| Crystal | Symmetry | Case | Method | Formation energy from the elements [eV per atom] |
|---|---|---|---|---|
| TiRu2P3 | P21/c | no spin | r2SCAN+rVV10 | -0.76 |
| MnZrO$_{4}$ | I4$_{1}$md, No. 109 | - | r2SCAN | -2.76 |
| Zn$_{3}$InGaN$_{4}$ | Pm, No. 6 | - | r2SCAN | -0.15 |
| Mo$_{5}$NiP$_{2}$ | Pmmn, No. 59 | - | r2SCAN+rVV10 | -0.32 |
| Mn3Pd | P4/mmm | - | r2SCAN | -0.25 |
| SrW$_{2}$O$_{6}$ | Pnma, No. 62 | - | r2SCAN | -2.56 |
| Mg$_{2}$CdSeS$_{2}$ | Cmc2$_{1}$, No. 36 | - | r2SCAN+rVV10 | -1.32 |
| BeTl2GeSb4 | I-4 | - | r2SCAN | 0.06 |
| VCo$_{3}$Ni$_{4}$ | I4/mmm, No. 139 | - | r2SCAN | -0.03 |
| Au4CuNbAs2 | C2/m, #12 | no spin | r2SCAN+rVV10 | -0.16 |
| In$_{2}$SnO$_{5}$ | P6$_{3}$/mmc, No. 194 | - | r2SCAN+rVV10 | -1.67 |
| LaV$_{2}$Cu$_{2}$ | I4/mmm, No. 139 | - | r2SCAN | 0.16 |
| Ba$_{2}$GaSe$_{3}$ | C2, No. 5 | - | r2SCAN | -1.78 |
| Hf$_{2}$MnAl$_{3}$ | R-3m, No. 166 | - | r2SCAN | -0.48 |
| Ni$_{2}$GaAlS$_{5}$ | Pmc2$_{1}$, No. 26 | - | r2SCAN+rVV10 | -0.78 |
| HoCdMnScO$_{6}$ | Pc, No. 7 | - | r2SCAN+U | -2.84 |
| Si$_{2}$OI$_{6}$ | R-3, No. 148 | - | r2SCAN | -0.81 |
| YCuO$_{3}$ | Pnma, No. 62 | - | r2SCAN+U | -2.29 |
| double perovskite Ba$_{2}$MgMoO$_{6}$ | - | - | r2SCAN | -2.90 |
| La2MnIrN4 | P4/mmm | - | r2SCAN | -0.98 |
| RhZn3Sb3 | Cmcm | - | r2SCAN+rVV10 | -0.11 |
| FeRu$_{2}$S$_{6}$ | P2$_{1}$/c, No. 14 | NM calculation | r2SCAN+rVV10 | -0.67 |
| MgSi5 | Cmcm | - | PBEsol | 0.02 |
| Fe$_{3}$AlN$_{4}$ | P-43m, No. 215 | - | r2SCAN | -0.46 |
| Co$_{2}$RhSi | P2$_{1}$/m, No. 11 | - | r2SCAN | -0.40 |
| W$_{2}$NiC$_{2}$ | Imm2, No. 44 | - | r2SCAN | -0.06 |
| Ba$_{2}$In$_{2}$SnN$_{4}$ | P4/mmm, No. 123 | - | r2SCAN | -0.34 |
| CaSc$_{2}$Rh$_{3}$ | P4/mmm, No. 123 | - | r2SCAN | -0.85 |
| PtInGaSe5 | P-1 | no spin | r2SCAN+rVV10 | -0.50 |
| Cu$_{2}$Ni$_{3}$S$_{4}$ | P-3m1, No. 164 | - | r2SCAN+rVV10 | -0.34 |
| Ni$_{2}$Pd$_{6}$Te | Immm, No. 71 | - | r2SCAN | -0.05 |
| NiAl$_{2}$TiO$_{6}$ | R3, No. 146 | - | r2SCAN+U | -2.91 |